[r²SCAN] PtSSe (space group P3m1), P3m1 order with 20% unlike pairs: electronic DOS in a window of about ±0.4 eV centered on the Fermi energy = 0.156 states/eV per atom
[PBE] monoclinic ScRh6C2Se2 (space group Pm), +1% biaxial strain in the (010) plane: electronic DOS in a window of about ±0.4 eV centered on the Fermi energy = 0.603 states/eV per atom
[WC] monoclinic ordered Hf0.25Ti0.75Si (space group Pm), Pm order with 30% unlike pairs: electronic DOS in a window of about ±0.4 eV centered on the Fermi energy = 0.375 states/eV per atom
[PBE+D3(BJ)] trigonal ordered ZrS0.5SeTe0.5 (space group P3m1): electronic DOS in a window of about ±0.4 eV centered on the Fermi energy = 0.467 states/eV per atom
[PBE+D3] trigonal Ga2B4N5As (space group P3m1), at 1 GPa: electronic DOS in a window of about ±0.4 eV centered on the Fermi energy = 0.187 states/eV per atom
[LDA] Ti2TaAlC2 (space group P63/mmc), -3.6% biaxial strain in the (0001) plane, other dimensions held: electronic DOS in a window of about ±0.4 eV centered on the Fermi energy = 0.342 states/eV per atom
[r²SCAN+D3(BJ)] orthorhombic Mo3ReS8 (space group Pmm2), -3% biaxial strain in the (010) plane, other dimensions held: electronic DOS in a window of about ±0.4 eV centered on the Fermi energy = 0.216 states/eV per atom, energy relative to the unstrained structure = 26.55 meV atom⁻¹, mean in-plane stress σ∥ (positive = tensile) = -8.336 GPa
[SCAN] rhombohedral CoPt3Si8 (space group R-3m): electronic DOS in a window of about ±0.4 eV centered on the Fermi energy = 0.145 states/eV per atom